DFT results

Task: estimate the TASK result for Li2SrGeS4 (space group I-42m, tetragonal).
Answer: calculated E_g 3.26 eV
Experimentally, it has a band gap of 3.75 eV (tetragonal).

Task: estimate the HSE06 hybrid DFT result for AgAsSe2 (space group Cc, monoclinic).
Answer: calculated E_g 0.59 eV
In the lab, AgAsSe2 (rocksalt (B1), Fm-3m) shows a band gap of 0.9 eV.

Task: estimate the HSE06 hybrid DFT result for Ra2PbSn2S5 (space group Pc, monoclinic).
Answer: calculated E_g 2.03 eV

Q: What does DD-r²SCANH with spin-orbit coupling give for RbSrCl3 (space group P4/mmm, tetragonal)?
A: The calculated E_g is 6.97 eV.

Q: What does HSE06 hybrid DFT give for KLuP2S6 (space group P2_1, monoclinic)?
A: The calculated E_g is 3.73 eV.

Task: estimate the HSE06 hybrid DFT result for cryolite-type sodium hexafluoroyttrate.
Answer: calculated E_g 8.88 eV

Q: What does DD-r²SCANH with spin-orbit coupling give for Pb2La2O7 (space group Fd-3m, cubic)?
A: The calculated E_g is 2.67 eV.

Task: estimate the HSE06 hybrid DFT result for calcite-type GaBO3 (space group R-3c).
Answer: calculated E_g 6.26 eV